First-principles data

| crystal | space group | case | method | remark | result |
|---|---|---|---|---|---|
| Ir(001) on BaO(001) (rock salt structure) | - | - | r2SCAN+rVV10 with HSE06 band edges | - | electron barrier 1.90 eV |
| SrMg(110)/NbB(010) | - | - | r2SCAN+rVV10 | - | work of separation 2.19 J/m²; shortest distance across 2.73 Å; contact potential -1.11 eV |
| Cd0.8125Zn0.1875Se/Cd0.8125Mg0.1875S0.5625Se0.4375 heterojunction on InP(001) | - | - | HSE06+SOC | - | electron barrier from the first layer into the second 0.180 eV; hole barrier from the first layer into the second 0.428 eV; calculated first layer's gap 1.46 eV; calculated second layer's gap 2.07 eV |
| Pbcm CaNb2O4(011) on Pna21 MgSiN2(100) | - | - | r2SCAN+rVV10 with HSE06 band edges | - | valence offset (film less substrate) 1.99 eV; conduction offset (film less substrate) -1.51 eV |
| SrTiO3(100) with a RuO2(110) overlayer, fit 2 | - | - | r2SCAN+rVV10 with HSE06 band edges | this method failed a lab check: a barrier's change between two metals on one substrate | electron barrier 1.48 eV; hole barrier 1.85 eV |
| P-1 HfZrO4(001) [baddeleyite (001)] on Pnna GeAsSe(001) | - | - | r2SCAN+rVV10 | - | work of separation 0.510 J/m²; shortest distance across 2.90 Å; interface dipole 0.721 eV |
| monolayer Mg(OH)2 stacked on monolayer W0.75Mo0.25Se2 | - | - | r2SCAN+rVV10 | - | binding energy 13.9 meV/Å²; spacing 2.72 Å; interface dipole -0.0971 eV |
| SrTi0.25Sn0.75O3/Ca0.5Pb0.5Zr0.5Hf0.5O3 heterojunction on SrTi0.25Sn0.75O3(001) | - | - | a dielectric-dependent hybrid+SOC | this method failed a lab check: barrier for electrons | electron barrier from the first layer into the second 0.750 eV |
| NaMgF3(001)/Nb2O5(100) | - | - | r2SCAN+rVV10 | - | work of separation 0.768 J/m²; shortest distance across 2.01 Å; interface dipole -0.943 eV |
| WSe2(0001)/BaF2(111) | - | - | r2SCAN+rVV10 with HSE06 band edges | - | valence offset (film less substrate) 3.87 eV; conduction offset (film less substrate) -3.55 eV |
| SrMg2Sb2(0001) with a hexagonal La(0001) overlayer | - | - | r2SCAN+rVV10 with HSE06 band edges | this method failed a lab check: a barrier's change between two metals on one substrate | electron barrier 0.344 eV; hole barrier 0.951 eV |
| Mg2Sn(110)/BaTe(100) | - | - | r2SCAN+rVV10 | - | work of separation 0.460 J/m²; shortest distance across 2.94 Å; interface dipole 1.10 eV |
| ThN(111)/Zr5Al3C(10-11), fit 2 | - | - | r2SCAN+rVV10 | - | work of separation 2.60 J/m²; shortest distance across 2.41 Å; contact potential 0.302 eV |
| cubic Ba2Ir3O9(111) slab | I23, cubic | - | r2SCAN | - | surface energy 1.10 J/m² |
| Nb(110)/Bi2O2Te(101) | - | - | r2SCAN+rVV10 | - | shortest distance across 1.98 Å; interface dipole 1.31 eV |
| CuAu(101) on top of Sb2O3(100) | - | - | r2SCAN+rVV10 | this method failed a lab check: a work of adhesion's change between two substrates | work of separation 0.460 J/m²; work of adhesion (at most twice the metal's surface energy) 0.459 J/m²; contact angle 132 degrees |
| BaO(100)/SrP(10-10) | - | - | r2SCAN+rVV10 | - | work of separation 0.755 J/m²; shortest distance across 2.54 Å; interface dipole -1.38 eV |
| Ga3Ba/a-SiO2 | - | - | r2SCAN with HSE06 band edges | a learned potential made the glass; doubtful | hole barrier 6.43 eV |
| VP(10-10)/Rb2HgO2(001) | - | - | r2SCAN+rVV10 | this method failed a lab check: work of separation | work of separation 0.283 J/m² |
| LaCuOSe(102)/CaMg2Sb2(0001) | - | - | r2SCAN+rVV10 with HSE06 band edges | - | valence offset (film less substrate) -0.833 eV; conduction offset (film less substrate) 0.616 eV |
| R-3m MgCN2(01-12) on P4/nmm AgLaOS(102) | - | - | r2SCAN+rVV10 with HSE06 band edges | - | valence offset (film less substrate) -1.26 eV; conduction offset (film less substrate) 1.37 eV |
| ZrB2(10-11)/Cu3Al(100), fit 3 | - | - | r2SCAN+rVV10 | - | work of separation 3.27 J/m²; shortest distance across 2.21 Å; contact potential -0.782 eV |
| MnNi3Ge2 | P63/mmc | (11-20) surface | r2SCAN | - | work function 4.76 eV |
| triclinic Cs2GeO2Se | P-1, triclinic | - | HSE06 | - | calculated least direct gap 3.84 eV; calculated band gap with spin-orbit coupling 3.79 eV |
| Fm-3m NaBr(100) on P42/mnm SnO2(100), fit 2 | - | - | r2SCAN+rVV10 | - | work of separation 0.315 J/m²; shortest distance across 2.35 Å; interface dipole -0.971 eV |
| LaGa2(0001)/Cu2HgSiS4(010) | - | - | r2SCAN+rVV10 | this method failed a lab check: work of separation | work of separation 2.31 J/m² |
| F-43m ZnSe(110) on R-3m RbLuS2(10-14) | - | - | r2SCAN+rVV10 with HSE06 band edges | - | valence offset (film less substrate) 0.131 eV; conduction offset (film less substrate) -0.760 eV |
| NiB(010)/monoclinic ZrO2(110) | - | - | r2SCAN+rVV10 | this method failed a lab check: work of separation | work of separation 1.09 J/m² |
| CaZnF4(101)/FeAs2(001) | - | - | r2SCAN+rVV10 | - | work of separation 0.832 J/m²; shortest distance across 1.96 Å; interface dipole 0.556 eV |
| AlB2(10-11)/Cu2HgSiTe4(110), fit 3 | - | - | r2SCAN+rVV10 | - | shortest distance across 2.04 Å; interface dipole -0.391 eV |
| HoTl(110)/Cu(100), fit 3 | - | - | r2SCAN+rVV10 | - | work of separation 2.52 J/m²; shortest distance across 2.72 Å; contact potential -0.782 eV |
| I4/mmm La2O2Te(101) on P63/mmc MoTe2(0001) | - | - | r2SCAN+rVV10 | - | work of separation 0.406 J/m²; shortest distance across 3.41 Å; interface dipole -1.35 eV |